{"compound": "non-crystalline InGaZnO4", "system": "O atom (bonded to 3 In; 2.67 Å from the defect) at an O vacancy holding one H (charge -1; as H on metal; the missing O was bonded to 3 In and 1 Ga; nearest metals In at 2.1 Å, In at 2.3 Å, Ga at 2.4 Å, In at 2.6 Å and Ga at 3.7 Å)", "method": "DFT-r2SCAN", "remark": "such values missed their lab check; a learned potential made the glass; metals trap two of the electrons, and in HSE06 such forms are almost never as stable as charge +1", "nuclear quadrupole coupling constant C_Q of ¹⁷O [MHz]": 6.07, "EFG tensor asymmetry": 0.30}
{"compound": "amorphous In-Zn-O with In:Zn = 1:5", "system": "Zn atom (bonded to 3 O and 1 H; to 4 O without the defect; 1.75 Å from the defect) at an O vacancy holding one H (charge +1; as H on metal; the missing O was bonded to 4 Zn; nearest metals Zn at 1.8 Å, Zn at 1.8 Å, Zn at 2.4 Å, Zn at 2.9 Å and Zn at 3.1 Å)", "method": "DFT-r2SCAN", "remark": "not checked against measurements; a learned potential made the glass; without the cell's charged background, about 0.2 eV higher per unit of positive charge; with the core hole its sign may differ", "initial-state Zn 1s binding energy relative to the average for zinc in the defect-free film [eV]": 0.15, "initial-state ΔBE(Zn 1s) vs. the same atom without the defect [eV]": 0.15}